Calculated properties

When Ga2Mg2Te2Se3 in P-3m1 is calculated with optPBE-vdW, the Hill shear modulus is 14.27 GPa, the Young's modulus E in the Hill approximation is 36.78 GPa, the elastic constant C11 is 66.37 GPa, the elastic constant C12 is 32.90 GPa, the elastic constant C13 is 10.73 GPa and the elastic constant C33 is 38.54 GPa.
When Ag2MgSiO4 in I-4 is calculated with WC, the volume is 12.9 Å^3/atom.
When Ti4ZrSe10 in P-3m1 is calculated with r2SCAN+D3(BJ), the enthalpy of formation is -1.34 eV/atom.
We ran hybrid DFT (HSE06) on GaFeRbF6 in P312 (+3.6% [0001]/[1-100] shear strain) and found that its mean NN distance is 2.019 angstrom, its minimum distance from Rb to its nearest neighbors is 2.786 angstrom and its distance from Rb to its farthest first-shell neighbor is 2.910 angstrom.
We ran DFT (r2SCAN) on CuPt2Mo in I4/mmm and found that its enthalpy of formation is -0.18 eV/atom.
When Al7Cd in Fm-3m is calculated with GAM, the volume is 16.3 Å^3/atom.
We ran r2SCAN+D3(BJ) on C22H14N2 in P21/c (under 6 GPa) and found that its lowest optical-branch frequency at the BZ center (negative for an imaginary mode) is 64.05 1/cm.
We ran PET-OMat-S (machine-learned potential) on Rb2GeBr3Cl2I in Cm and found that its lowest optical-branch frequency at the BZ center (negative for an imaginary mode) is 22.49 1/cm.
We ran rev-vdW-DF2 on PtZrSe3Te in Cm (under 1.5 GPa) and found that its density of states within about 0.2 eV of the Fermi energy is 0.283 states/eV per atom.
We ran SevenNet-l3i5 (machine-learned potential) on BaSr3Ce2O6 in C2 (remark: without LO-TO splitting) and found that its highest Γ-point phonon frequency is 333 1/cm.
We ran HSEsol on ScCa3NSb2 in Immm and found that its calculated direct gap E_g,dir is 0.748 eV.
We ran PET-OMat-S (machine-learned potential) on Al5AgMn4 in P4/mmm and found that its Hill shear modulus is 61.64 GPa, its Young's modulus E in the Hill approximation is 159.1 GPa, its elastic constant C11 is 270.4 GPa, its elastic constant C12 is 48.90 GPa, its elastic constant C13 is 101.0 GPa and its elastic constant C33 is 133.9 GPa.